- InZnAs in F-43m: SevenNet-l3i5 (machine-learned potential) (remark: without LO-TO splitting) highest zone-center phonon frequency 110 cm⁻¹